DFT results

r2SCAN+rVV10 gives a single Ta adatom on the Mo(110) surface (remark: this method missed its lab check on metal adatoms) an adsorption energy from the free atom (negative if bound) of -7.051 eV. RPBE gives a single Mo adatom on the Cu_0.75In_0.25 top layer of Cu(100) (remark: the same calculation in r2SCAN+rVV10 missed its lab check on metal adatoms; the adatom is metastable, as it's lower once it enters or rearranges the surface; the adatom is partly embedded, or the surface buckles under it; functionals disagree on its spin; the added element's arrangement is assumed) an adsorption energy from the free atom (negative if bound) of -2.079 eV. r2SCAN+rVV10 gives a single Mo adatom on the W_0.75In_0.25 top layer of W(110) (remark: this method missed its lab check on metal adatoms; the added element's arrangement is assumed) an adsorption energy from the free atom (negative if bound) of -4.793 eV. r2SCAN+rVV10 predicts that a single Co adatom on Ru(0001) under 3% of biaxial tension (remark: this method missed its lab check on metal adatoms) has an adsorption energy from the free atom (negative if bound) of -4.197 eV. rev-vdW-DF2 predicts that a single Cu adatom on monolayer 1T-SnS2 (remark: the same calculation in r2SCAN+rVV10 missed its lab check on metal adatoms) has an adsorption energy from the free atom (negative if bound) of -2.930 eV.